Calculated properties

Crystal	Space group	System	Method	Remark	Result
PdS3Si	C2/m	-	r²SCAN+rVV10	-	magnetization M 0.0 μB/atom
Pt3Rh2	I4/mmm	-	r2SCAN	-	bulk modulus 262 GPa
CoRuO4	Cmmm	(131) surface	r2SCAN	-	surface energy 1.5 J/m^2
NiRuS4	P2_1/c	interstitial carbon	r2SCAN	-	volume occupied by a single inserted C atom 13.6 Å3; C-induced change in net cell magnetic moment (one atom added) 0.00 μ_B
eta-Fe3NNb3	-	(111) surface	r²SCAN+rVV10	-	surface energy 2.7 J/m^2
Bi3RuNb12O36	P1	-	r2SCAN	-	bulk modulus 76 GPa
ZnBeSi2N4	Pc	-	HSE06	-	computed bandgap energy 6.1 eV
Cu2O3Sr	Cmmm	-	r²SCAN+U	-	bulk modulus 108 GPa
AuBaGeZn2	I4mm	(103) surface	r2SCAN	-	surface energy 0.7 J/m^2
GeHgS	P2_1/m	-	r²SCAN+rVV10	-	formation energy of the most stable exchange antisite pair 0.83 eV
GeNi9Sr2	Cmmm	(110) surface	r2SCAN	-	surface energy 1.4 J/m^2
Ca2FeNb3Nd2O14	P2/c	interstitial fluorine	r²SCAN+U	4f moments left out	F-induced change in net cell magnetic moment (one atom added) 1 μ_B